Computed values

Task: estimate the r²SCAN with HSE06 band edges result for PdCu on O-terminated diamond(100) (remark: this method failed its lab check).
Answer: Schottky barrier to the conduction band 2.08 eV and Schottky barrier to the valence band 3.21 eV

Task: estimate the r²SCAN with HSE06 band edges result for WB₂ on O-terminated diamond(100) (remark: this method failed its lab check).
Answer: Schottky barrier to the conduction band 3.01 eV and Schottky barrier to the valence band 2.29 eV

Q: What does r²SCAN+rVV10 with HSE06 band edges give for Ir(111) on GaN(10−10) (wurtzite structure)?
A: The Schottky barrier to the conduction band is 1.66 eV.
When Ir on GaN is measured, the Schottky barrier for electrons is 1.12 eV.

Task: estimate the r²SCAN with hybrid band edges result for amorphous Y0.6Ta0.4O1.9 on GaN (remark: a learned potential made the glass; this method failed a lab check: barrier for electrons).
Answer: conduction band offset (barrier for electrons) 1.629 eV